At the HSE06 on r²SCAN geometries level, an O atom (bonded to 2 In and 1 Ga; 2.76 Å from the defect) at interstitial H (charge -1; as H on metal; nearest metals In at 2.0 Å, In at 2.0 Å, Ga at 2.6 Å, Zn at 3.2 Å and In at 3.3 Å) in amorphous In-Ga-Zn-O (In:Ga:Zn = 2:3:1) (remark: such values missed their lab check; a learned potential made the glass; usually not the lowest form at this charge) shows a C_Q(¹⁷O) of 2.98 MHz.
According to DFT-r2SCAN, an O atom (bonded to 2 In and 1 Ga; 2.58 Å from the defect) at interstitial H (charge -1; as H on metal; nearest metals Ga at 1.7 Å, In at 2.3 Å, Ga at 2.9 Å, Ga at 3.2 Å and In at 3.3 Å) in amorphous In-Ga-O with In:Ga = 3:1 (remark: such values missed their lab check; a learned potential made the glass; usually not the lowest form at this charge) has a C_Q(¹⁷O) of 6.03 MHz and a quadrupolar asymmetry of 0.09.
At the LAK on r²SCAN geometries level, an O atom (bonded to 1 Ga and 3 Zn at 1.92 to 2.07 Å) in amorphous Ga-Zn-O with Ga:Zn = 1:2 (quenched sample no. 6, free of defects) (remark: such values missed their lab check; a learned potential made the glass) shows a C_Q(¹⁷O) of -2.05 MHz.
According to LAK on r²SCAN geometries, an O atom (bonded to 4 Zn; 2.89 Å from the defect) at an O vacancy holding one H (charge -1; as H on metal; the missing O was bonded to 4 Zn; nearest metals Zn at 1.9 Å, Zn at 2.0 Å, Zn at 2.1 Å, Zn at 2.2 Å and Zn at 3.4 Å) in amorphous Ga-Zn-O with Ga:Zn = 1:5 (remark: such values missed their lab check; a learned potential made the glass; it may ionize in a larger cell; metals trap two of the electrons, and in HSE06 such forms are almost never as stable as charge +1) has a C_Q(¹⁷O) of 0.71 MHz.
According to r²SCAN with semicore states, an O atom (bonded to 2 In and 2 Zn at 2.03 to 2.20 Å) in amorphous In-Ga-Zn-O (In:Ga:Zn = 1:3:6) (quenched sample no. 5, free of defects) (remark: such values missed their lab check; a learned potential made the glass) has a C_Q(¹⁷O) of -3.11 MHz.
At the HSE06 on r²SCAN geometries level, an O atom (bonded to 1 In, 1 Ga and 1 Zn; 3.23 Å from the defect) at an O vacancy holding one H (charge +1; as H on metal; the missing O was bonded to 2 In and 1 Ga; nearest metals Ga at 1.7 Å, In at 2.2 Å, In at 2.3 Å, Ga at 3.0 Å and Zn at 3.1 Å) in a-InGaZnO4 (low density, 4.75 g/cc) (remark: such values missed their lab check; a learned potential made the glass) shows a C_Q(¹⁷O) of 3.77 MHz.
According to HSE06 on r²SCAN geometries, an O atom (bonded to 2 In, 1 Ga and 1 Zn; 3.21 Å from the defect) at an O vacancy with one H 2.3 Å away (charge -1; as H on metal; the missing O was bonded to 2 In and 1 Zn; the metals nearest to the vacant site are In at 1.6 Å, In at 1.8 Å, Zn at 2.3 Å, Zn at 2.8 Å and Zn at 3.3 Å) in amorphous In-Ga-Zn-O (In:Ga:Zn = 2:1:2) (remark: such values missed their lab check; a learned potential made the glass; metals trap two of the electrons, and in HSE06 such forms are almost never as stable as charge +1) has a C_Q(¹⁷O) of 3.22 MHz.
According to LAK on r²SCAN geometries, an O atom (bonded to 1 In and 2 Zn; to 1 In, 1 Ga and 2 Zn without the defect; 1.75 Å from the defect) at an O vacancy (charge +2; the missing O was bonded to 1 In, 1 Ga and 1 Zn; nearest metals Ga at 1.8 Å, Zn at 2.1 Å, In at 2.4 Å, Zn at 3.3 Å and In at 3.4 Å) in amorphous In-Ga-Zn oxide (In:Ga:Zn = 5:1:3) (remark: such values missed their lab check; a learned potential made the glass) has a C_Q(¹⁷O) of 3.94 MHz.
According to HSE06 on r²SCAN geometries, an O atom (bonded to 2 In and 2 Zn; 3.76 Å from the defect) at an O vacancy holding two H (charge +2; as one H on metal and a hydroxyl; the missing O was bonded to 3 In; nearest metals In at 2.0 Å, In at 2.1 Å, In at 2.3 Å, Zn at 3.4 Å and In at 3.6 Å) in amorphous In-Zn-O with In:Zn = 5:1 (remark: such values missed their lab check; a learned potential made the glass) has a C_Q(¹⁷O) of 1.43 MHz.
At the LAK on r²SCAN geometries level, an O atom (bonded to 3 Ga at 1.85 to 1.92 Å) in amorphous In-Ga-Zn-O (In:Ga:Zn = 1:2:1) (quenched sample no. 7, free of defects) (remark: such values missed their lab check; a learned potential made the glass) shows a C_Q(¹⁷O) of 4.49 MHz.
At the LAK on r²SCAN geometries level, an O atom (bonded to 4 Zn; 3.49 Å from the defect) at interstitial H (charge +1; as a hydroxyl; nearest metals Zn at 2.4 Å, Zn at 2.5 Å, Zn at 2.5 Å, Zn at 2.6 Å and Zn at 2.6 Å) in amorphous In-Zn-O with In:Zn = 1:5 (remark: such values missed their lab check; a learned potential made the glass; includes a lasting rearrangement of the glass) shows a C_Q(¹⁷O) of -0.84 MHz.
At the LAK on r²SCAN geometries level, an O atom (bonded to 2 In and 1 Ga; to 2 In and 2 Ga without the defect; 1.74 Å from the defect) at an O vacancy (charge +2; the missing O was bonded to 2 In, 1 Ga and 1 Zn; nearest metals In at 2.3 Å, In at 2.3 Å, Ga at 2.3 Å, Zn at 2.4 Å and Ga at 3.6 Å) in amorphous In-Ga-Zn-O (In:Ga:Zn = 3:2:1) (remark: such values missed their lab check; a learned potential made the glass; includes a lasting rearrangement of the glass) shows a C_Q(¹⁷O) of 4.61 MHz.